formula, symmetry, method, magnetization M [μ_B/atom], expt.
potassium thallium technetium bromide (KTlTcBr6), P-31c, r²SCAN+rVV10, 0.0, -
rubidium strontium vanadium fluoride (RbSrVF6), Imma, r²SCAN+U, 0.0, -
Ca2FeIr4Si3, P-4m2, r²SCAN, 0.0, -
AmSiF7, P21, r²SCAN, 0.7, -
strontium chromium technetium oxide (SrCrTcO6), P312, r²SCAN, 0.3, -
barium yttrium zirconium oxide (Ba2YZrO6), Fm-3m, r²SCAN, 0.1, -
yttrium scandium tin oxide (Y2Sc4Sn3O2), I4/mmm, r²SCAN, 0.1, -
lithium strontium ruthenium fluoride (LiSrRuF6), P312, r²SCAN, 0.1, -
ScFe4Ge2, P42/mnm, r²SCAN, 0.0, -
strontium palladium aluminum oxide (Sr2PdAlO6), I4/m, r²SCAN, 0.1, -
yttrium iron boride (Y4FeB14), P4/mnc, r²SCAN, 0.0, -
Mg2Ru5GeSi2, P4/mbm, r²SCAN, 0.0, -
Mn2FeAl, P4mm, r²SCAN, 0.8, -
manganese neptunium bromide (MnNpBr5), C2/c, r²SCAN+U, 1.3, -
ScHfIn2, P4/mmm, r²SCAN, 0.0, -
intermetallic ScCoNi2Ga4, R-3m, r²SCAN, 0.2, -
thallium vanadium chloride (TlVCl4), I4_1/amd, r²SCAN+U+rVV10, 0.0, -
intermetallic Mn5Fe5Ga2, C2/m, r²SCAN, 1.9, -
intermetallic YCo, Pm-3m, r²SCAN, 0.0, "YCo (amorphous): saturation moment per atom 0.3 μB (film, 4.2 K)"
cesium uranium sulfide (Cs2US3), C2/m, r²SCAN+rVV10, 0.0, -
magnesium cadmium plutonium oxide (MgCd2PuO6), R3, r²SCAN+U, 0.2, -
intermetallic HfCo7, P4/mmm, r²SCAN, 1.3, HfCo7 (hexagonal): saturation moment per atom 0.997 μB
intermetallic V5Mo4Co, P4/mmm, r²SCAN, 0.1, -
Li2MnBr6, R-3, r²SCAN+U+rVV10, 0.3, -
LiLa2Fe2Po2O12, P3, r²SCAN+U, 0.5, -
copper uranium iodide (CuUI6), C2, r²SCAN+U+rVV10, 0.0, -
intermetallic Co3Pt, P4/mmm, r²SCAN, 1.5, -
Gd2HgC2, C2/c, r²SCAN, 0.0, -
magnesium iron tantalum oxide (Mg2FeTaO6), P2_1/m, r²SCAN+U, 0.0, -
sodium uranium fluoride (Na2UF6), P321, r²SCAN+U, 0.0, -
scandium titanium arsenide (ScTiAs2), R-3m, r²SCAN, 0.1, -
intermetallic Sc5Bi3, P6_3/mcm, r²SCAN, 0.2, -